DFT results

With GGA-PBEsol, we obtain for a neutral Te interstitial in Hg₂CdSeTe₂ in P3m1 (simulation box of 24 atoms) a maximum host-atom displacement of 1.380 angstrom.
Calculations on ordered In₀.₅Ga₀.₅Se in R3m with PBE+D3 yield an effective mass of electrons of 0.07 m_0.
Calculations on a Sb substitutional on Se in WTaS₂Se₂ in P6̄m2 (1 out of 8) with PBE+D3(BJ) yield a ΔE_sub of 2.02 eV.
With GGA-PBE, we obtain for a V₂CN(110) slab in P4/mmm (4.1 Å thick layer) an E_surf of 1.17 J/m².